DFT results

compound & symmetry & case & method & remark & result \\
\hline
monoclinic hafnium dioxide & P2$_1$/c & titanium-nitrogen pair (Ti$_\text{Hf}$–N$_\text{i}$), net spin 0 μB at charge -1 and 1 μB at charge -2, in a metastable form at charge -2 & DD-r2SCAN & one charge is never the lowest (negative U); one vibration describes it poorly; the host also self-traps holes; such values missed their lab check & emission FWHM at 0 K for hole capture in charge state -2 0.43 eV \\
H$_2$O$_2$* dissociation to OOH* + H* on O/Rh(111) with 11.9 O atoms/nm² & - & 1.01 nm² cell & RPBE//rev-vdW-DF2 & the clean surface's value is doubtful & coverage-induced shift of the transition-state energy from its clean-surface value, both relative to the gas phase 0.58 eV \\
the reaction MoO2Br2* → MoO2Br* + Br* on Mo(110) precovered with 10.7 CO per nm² & - & 1.12 nm² cell & rev-vdW-DF2 & this method missed its lab check on clean surfaces' barriers; it may split as it lands; the saddle has no imaginary mode on a rigid slab & transition-state energy relative to the adsorbed reactant 0.44 eV \\
wurtzite AlN & P63mc & Be on Al's site next to Hf on Al's site, in its lowest form at each charge & DD-r2SCAN & not checked against measurements & trace of the relaxation volume tensor for q = -1, E$_F$ at the VBM 5.1 Å^3; relaxation volume in charge state -1 with the Fermi level at the conduction band minimum -1.9 Å^3; sensitivity of the defect formation energy to biaxial tensile strain in the (001) plane, charge state -1, electron chemical potential at the VBM -265 meV/%; minimum ∂E$_{form}$/∂ε over orientations, uniaxial tension along [100] with lateral relaxation, charge state -1, Fermi level at E$_v$ -104 meV/%; formation energy change per unit tensile strain under [100] uniaxial stress, highest value over orientations, q = -1, E$_F$ at the valence band maximum -87 meV/% \\